First-principles data

Calculations on the cerium nickel neptunium oxide CeNiNpO6 [P-31c] with r2SCAN+U yield a zz component of the Ni electric-field-gradient tensor in its principal axis system of -0.73 ×10²¹ V/m², an electric field gradient asymmetry η at the nickel nucleus of 0.00, a magnitude of C_Q(Ni) of 2.86 MHz, a highest-frequency Ni NQR line of 1.43 MHz, a zz component of the O electric-field-gradient tensor in its principal axis system of -3.60 ×10²¹ V/m² and an electric field gradient asymmetry η at the oxygen nucleus of 0.04.